Calculated properties

According to SevenNet-0 (machine-learned potential), SrZn2F6 [#162] has a V/N of 15 A^3/atom. At the BEEF-vdW level, a neutral H interstitial in Ca6InO8 [#225] (periodic cell with 30 atoms) shows a near-Fermi-level density of states (DOS, window half-width ≈ 0.4 eV) of 0.537 states/eV per atom. At the r2SCAN+SOC level, In substituting for Pd (next to 3 Ga and 6 La) in LaPdGa [P-62m] (16.7% In) shows a near-Fermi-level density of states (DOS, window half-width ≈ 0.4 eV) of 0.596 states/eV per atom. At the vdW-DF-cx level, a Cd-on-Mg substitution (next to 6 Mg, 4 Sr and 2 Zn) in SrMg4Zn [#51] (1 of 16 replaced) (remark: doubtful: it includes the strain energy of another functional's geometry) shows a substitutional energy of -0.3 eV. At the HSE06 hybrid DFT level, In2TeS [Ima2] shows a computed energy band gap of 0.4 eV. At the DFT (PBEsol) level, BeGeN2(100) [#33] (thickness t = 7.7 Å) shows an ionization potential of 5.5 eV. According to MGGAC, LaRuPdSi2 [I-4m2] has a near-Fermi-level density of states (DOS, window half-width ≈ 0.2 eV) of 0.472 states/eV per atom. At the DFT (PBEsol) level, a neutral C vacancy (site 2 of 2) in Zr8Ge2C3N3 [P-3m1] (48-atom cell) shows a near-Fermi-level density of states (DOS, window half-width ≈ 0.4 eV) of 0.345 states/eV per atom. At the r2SCAN meta-GGA level, neutral antisite Bi on the S sublattice in a sheet of Bi2S2Se (35-atom cell, μ_i = μ_i(pure element)) shows an E_form of 1.7 eV. At the r2SCAN meta-GGA level, InGaAl4As6 [#6] shows a length of lattice vector a of 7.043 angstrom, a unit-cell edge length b of 4.060 angstrom and a lattice parameter c of 9.950 angstrom. At the rVV10 level, neutral antisite Se on the Bi sublattice (6-fold site) in laitakarite (Bi4Se2S) (periodic cell with 28 atoms) shows a near-Fermi-level density of states (DOS, window half-width ≈ 0.4 eV) of 0.258 states/eV per atom. At the r2SCAN+SOC level, Hf6Si2P [#189] shows a near-Fermi-level density of states (DOS, window half-width ≈ 0.2 eV) of 0.254 states/eV per atom.